{"formula": "Ti2VPd9", "sg": "P4/mmm", "case": "neutral missing Pd atom (Va(Pd)) (site 1 of 4), 48-atom cell, from the pure elements", "xc": "DFT-PBEsol", "formation energy [eV]": 2.27}
{"formula": "Sr3Zn11", "sg": "C2/m", "case": "neutral Zn vacancy (site 3 of 4), 28-atom cell, Sr-rich", "xc": "DFT-r2SCAN", "formation energy [eV]": 0.41}
{"formula": "SrPtAl2", "sg": "R-3m", "case": "neutral Pt-on-Al antisite defect (Pt(Al)), 32-atom cell, from the pure elements", "xc": "SevenNet-0 (machine-learned potential)", "formation energy [eV]": -0.34}
{"formula": "Pb7S5Se2", "sg": "P-1", "case": "neutral interstitial Pb (Pb(i)), 28-atom cell, from the pure elements", "xc": "DFT-HSE06", "remark": "doubtful: it includes the strain energy of another functional's geometry", "formation energy [eV]": 2.67}